Cu2PtMn (space group No. 123)
functional: PBEsol+DMFT
largest lasting moment of a d shell in the paramagnet: 3.813 μB
largest instantaneous moment of a d shell: 3.916 μB

LaMn2Sn2N (space group Cmmm)
functional: PBEsol+DMFT
largest lasting moment of a d shell in the paramagnet: 3.503 μB
largest instantaneous moment of a d shell: 3.723 μB

Sc4TiCd5 (space group P4/mmm), -0.5% biaxial strain in the (110) plane
functional: PBEsol+DMFT
largest lasting moment of a d shell in the paramagnet: 0.798 μB
largest instantaneous moment of a d shell: 1.909 μB
mass enhancement of the quasiparticles: 1.215

GaNiPdMn (space group No. 119), (001) in-plane biaxial strain of +1%
functional: PBEsol+DMFT
largest lasting moment of a d shell in the paramagnet: 3.625 μB
largest instantaneous moment of a d shell: 3.760 μB

Zr3TiSb2As2 (space group P-6m2)
functional: PBEsol+DMFT
largest lasting moment of a d shell in the paramagnet: 0.116 μB
largest instantaneous moment of a d shell: 1.639 μB
mass enhancement of the quasiparticles: 1.086

Hf2CoSi2 (space group C2/m)
functional: PBEsol+DMFT
largest lasting moment of a d shell in the paramagnet: 0.185 μB
largest instantaneous moment of a d shell: 1.379 μB
mass enhancement of the quasiparticles: 1.188

Ta2TiSiC4 (space group No. 160)
functional: PBEsol+DMFT
largest lasting moment of a d shell in the paramagnet: 0.063 μB
largest instantaneous moment of a d shell: 1.486 μB
mass enhancement of the quasiparticles: 1.025

Ti5Mo3 (space group P4/mmm), -2.25% uniaxial strain along [001], other dimensions held
functional: PBEsol+DMFT
largest lasting moment of a d shell in the paramagnet: 0.184 μB
largest instantaneous moment of a d shell: 1.759 μB
mass enhancement of the quasiparticles: 1.168

FePSe (space group No. 71), with the lattice vectors of TiPSe
functional: PBEsol+DMFT
largest lasting moment of a d shell in the paramagnet: 0.955 μB
largest instantaneous moment of a d shell: 2.043 μB
mass enhancement of the quasiparticles: 1.848

Ta3Ni2Pt3Co (space group No. 44)
functional: PBEsol+DMFT
largest lasting moment of a d shell in the paramagnet: 0.820 μB
largest instantaneous moment of a d shell: 1.639 μB
mass enhancement of the quasiparticles: 1.525

NiCr5Te8 (space group No. 10), under biaxial strain of -1.5% in the (001) plane, other dimensions fixed
functional: PBEsol+DMFT
largest lasting moment of a d shell in the paramagnet: 3.311 μB
largest instantaneous moment of a d shell: 3.557 μB

Au5Ti3 (space group No. 123)
functional: PBEsol+DMFT
largest lasting moment of a d shell in the paramagnet: 0.422 μB
largest instantaneous moment of a d shell: 1.700 μB
mass enhancement of the quasiparticles: 1.408

MnLa2ZnO6 (space group No. 148)
functional: PBEsol+DMFT
largest lasting moment of a d shell in the paramagnet: 2.948 μB
largest instantaneous moment of a d shell: 3.154 μB

Mn2Ga5 (space group P4/mbm), -4.5% biaxial strain in the (001) plane, other dimensions held
functional: PBEsol+DMFT
largest lasting moment of a d shell in the paramagnet: 1.726 μB
largest instantaneous moment of a d shell: 2.487 μB

Al2CoMn (space group No. 123)
functional: PBEsol+DMFT
largest lasting moment of a d shell in the paramagnet: 1.500 μB
largest instantaneous moment of a d shell: 2.307 μB
mass enhancement of the quasiparticles: 2.723

SnNiPt2 (space group No. 123)
functional: PBEsol+DMFT
largest lasting moment of a d shell in the paramagnet: 0.151 μB
largest instantaneous moment of a d shell: 0.996 μB
mass enhancement of the quasiparticles: 1.481

Au5Cr (space group No. 65), -3.6% [010] uniaxial strain
functional: PBEsol+DMFT
largest lasting moment of a d shell in the paramagnet: 4.438 μB
largest instantaneous moment of a d shell: 4.505 μB

Ni2PdPtMn2 (space group No. 123)
functional: PBEsol+DMFT
largest lasting moment of a d shell in the paramagnet: 3.701 μB
largest instantaneous moment of a d shell: 3.827 μB

Pt3Ti2 (space group No. 71)
functional: PBEsol+DMFT
largest lasting moment of a d shell in the paramagnet: 0.193 μB
largest instantaneous moment of a d shell: 1.591 μB
mass enhancement of the quasiparticles: 1.167

V2W7 (space group P-3m1)
functional: PBEsol+DMFT
largest lasting moment of a d shell in the paramagnet: 0.082 μB
largest instantaneous moment of a d shell: 1.790 μB
mass enhancement of the quasiparticles: 1.072

SnMnNa2Se4 (space group No. 82), -2.4% [001] uniaxial strain
functional: PBEsol+DMFT
largest lasting moment of a d shell in the paramagnet: 4.738 μB
largest instantaneous moment of a d shell: 4.766 μB

Cr2OTeBr2 (space group Pmmn), at 1 GPa
functional: PBEsol+DMFT
largest lasting moment of a d shell in the paramagnet: 3.975 μB
largest instantaneous moment of a d shell: 4.096 μB

Co2IrTi3 (space group No. 164), +1% [1-100] uniaxial strain
functional: PBEsol+DMFT
largest lasting moment of a d shell in the paramagnet: 0.794 μB
largest instantaneous moment of a d shell: 1.619 μB
mass enhancement of the quasiparticles: 1.867

Ni7Fe2 (space group No. 189), (10-10) in-plane biaxial strain of +2.4%
functional: PBEsol+DMFT
largest lasting moment of a d shell in the paramagnet: 2.486 μB
largest instantaneous moment of a d shell: 2.732 μB